DFT results

With r2SCAN+rVV10, we obtain for KNaAg2Te2 in C2/m a V/N of 29.3 Å³ per atom. With r2SCAN+rVV10, we obtain for TiIr₂O₆ in P2₁, #4 (NSP calculation) a ΔE_f of -1.76 eV/atom. Calculations on Sc₂Fe₃Si₃ in P4/nmm, #129 (compare: mixture) with LDA yield a V_0 (LDA) of 13.74 Å³ per atom, a formation energy in the local density approximation of -0.715 eV/atom and a maximum atomic moment m_max within the LDA of 0.00 Bohr magnetons. With r²SCAN, we obtain for Sc₈CrCo₁₅ in R-3m, #166 a ρ_calc of 6.46 g/cc, an energy above the convex hull of competing phases of 22 meV atom⁻¹, a cohesive energy (E_coh) of 4.69 eV/atom and a DOS(E_F) of 0.86 per eV per atom. With r²SCAN, we obtain for MgMoCo in P4/nmm, #129 a maximum local magnetic moment of 1.66 Bohr magnetons, a magnetization of 0.42 T, a magnitude of the spin polarization at the Fermi level of 0.00 % and an energy gain of the FM state over the most stable alternative spin configuration of 6 meV per magnetic atom. Calculations on the (0001) TiNb₄Te₈ surface in P6₃/mmc, #194 with r2SCAN+rVV10 yield a surface formation energy of 0.66 J/m². With r²SCAN, we obtain for the (20-21) Ti₃N surface in P6₃22, #182 an electron work function of 3.13 eV. Calculations on SrRhCu in Imma with r²SCAN yield a net spin moment of 0.00 Bohr magnetons per atom. Calculations on YZr2Te3 in Pmm2 with r2SCAN+rVV10 yield a calculated band gap of 0.00 eV. With r2SCAN+U, we obtain for K₂Co(SeO₃)₂ in C2/m, #12 a ρ_calc of 3.47 g/cc and an energy above the convex hull of competing phases of 116 meV atom⁻¹. With r2SCAN+rVV10, we obtain for Rb₇K₂Pt₂C₄I₅ in P2₁/m, #11 a ρ_calc of 3.92 g/cc and an energy above the convex hull of competing phases of 19 meV atom⁻¹. Calculations on Mg₄V₃O₇ in R-3, #148 with r2SCAN+U yield a net spin moment of 0.00 Bohr magnetons per atom. With an optimally tuned hybrid (PBE-based, with a spin-orbit correction), we obtain for CsPbBSe₃ in P2₁3, #198 a calculated lowest direct band gap minus fundamental band gap from the optimally tuned hybrid of 0.00 eV. With r²SCAN, we obtain for Ti4NbAl in Cmmm a net spin moment of 0.00 Bohr magnetons per atom. With r²SCAN, we obtain for LaAuRuO₄ in Pbcm, #57 a maximum local magnetic moment of 0.92 Bohr magnetons, a magnetization of 0.00 T, a magnitude of the spin polarization at the Fermi level of 0.00 % and an energy gain of the FM state over the most stable alternative spin configuration of -8 meV per magnetic atom. With r²SCAN, we obtain for Hf2Mn3Co in P63/mmc a V/N of 15.4 Å³ per atom.